Calculated properties

Q: What does PBEsol ΔSCF on r2SCAN+rVV10 geometries give for a surface C atom (bonded to 3 H, and to Si of the adsorbate; 0.8 Å below the adsorbate-free surface's top heavy atom) beside reacted SiF4 (split into CH3F3Si (with CH3 from the slab, with no bond to the surface) and F (on Si)) on α-cristobalite SiO2(101) with 2.4 OSiMe3 and 2.4 OH per nm² (coverage 0.61 per nm²) (remark: its lab check passed, but had no case like this; one of several forms of this termination; other products may be lower)?
A: The core-level C 1s binding energy (from the vacuum level of the adsorbate-free surface, calibrated to one measured line) is 289.57 eV.